{"compound": "Pb3Hg2S2Te3", "space_group": "Cm", "system": "-1.6% uniaxial strain along [010]", "method": "PBEsol", "longest Te–neighbour distance in the first coordination sphere [Å]": 3.253, "mean strain normal to the load axis [%]": 0.567}
{"compound": "Cu8Ga", "space_group": "I4/mmm", "method": "optPBE-vdW", "remark": "doubtful: it includes the strain energy of another functional's geometry", "formation energy per atom [eV/atom]": -0.01}